DFT results

r2SCAN+rVV10 predicts that an isolated Mo adatom on Mo(110) with 0.25 ML of Mg substituted into the surface layer (remark: not checked against measurements; the added element's arrangement is assumed) has a surface migration energy by the hopping mechanism, easiest direction of 1.764 eV and an exchange diffusion barrier with a surface atom of 1.922 eV.
RPBE predicts that a single Mo adatom on two layers of pseudomorphic Au on Ru(0001) (remark: not checked against measurements; the added element's arrangement is assumed) has a surface migration energy by the hopping mechanism, easiest direction of 0.759 eV.
r2SCAN+rVV10 gives a single Mn atom adsorbed on Al(111) (remark: this method missed its lab check on barriers) a surface migration energy by the hopping mechanism, easiest direction of 0.037 eV.
r2SCAN+rVV10 predicts that a single Co adatom on clean RuAl(110) (remark: this method missed its lab check on barriers; the program warned about an electronic state; the slab's magnetism may be an artefact) has a surface migration energy by the hopping mechanism, easiest direction of 0.607 eV.